{"formula": "Tl2Co3Br8", "sg": "No. 12", "xc": "r²SCAN+U+rVV10", "computed E_g (direct) [eV]": 2.40, "computed band gap in the presence of spin-orbit coupling [eV]": 2.32}